Calculated properties

1. Mg₂ZrO₄ (C2/m), neutral V_O defect (next to 2 Mg and 2 Zr), 42 atoms/cell: optB88-vdW calculated maximum gap around the Fermi energy 2.222 eV, calculated ε(lowest unoccupied) − ε(highest occupied) 1.422 eV
2. perovskite KNiF3 (Pm-3m), Al substituting for Ni, 1 in 6: GGA-PBEsol (remark: doubtful: the moment doesn't fit the electron count, so bands are partly filled on this k-mesh) calculated maximum gap around the Fermi energy 0.818 eV, calculated ε(lowest unoccupied) − ε(highest occupied) 0.000 eV [experiment: undoped KNiF3 (cubic perovskite, Pm-3m): band gap = 6.2 eV (approximate value)]
3. Al₄N₃P (Pm), Sb_P defect, 1 in every 4 substituted: HSE calculated maximum gap around the Fermi energy 0.935 eV, calculated ε(lowest unoccupied) − ε(highest occupied) 0.604 eV
4. GaAl4N5 (Cm), neutral N-on-Al antisite (site 1 of 4), 50-atom cell: r2SCAN50 calculated maximum gap around the Fermi energy 4.348 eV, calculated ε(lowest unoccupied) − ε(highest occupied) 4.348 eV, total spin moment m_s of the cell 2 Bohr magnetons, largest on-site spin moment 0.811 Bohr magnetons
5. MgGaAlO4 (C2/m): r2SCANh calculated maximum gap around the Fermi energy 5.502 eV, calculated ε(lowest unoccupied) − ε(highest occupied) 5.502 eV
6. K2NaInI4 (P2/m): WC calculated maximum gap around the Fermi energy 2.612 eV, calculated ε(lowest unoccupied) − ε(highest occupied) 2.612 eV
7. Cd₄Zn₂Se₃Te₃ (P3m1), Bi_Cd defect (site 3 of 4), 1 in every 12 substituted: HSE calculated maximum gap around the Fermi energy 1.301 eV, calculated ε(lowest unoccupied) − ε(highest occupied) 0.000 eV
8. chalcopyrite copper gallium sulfide (I4̄2d), Se_Ga defect, doped with 25% selenium: LDA calculated maximum gap around the Fermi energy 0.638 eV, calculated ε(lowest unoccupied) − ε(highest occupied) 0.000 eV [experiment: undoped CuGaS2 (chalcopyrite, I-42d): band gap = 2.5 eV (298 K, direct)]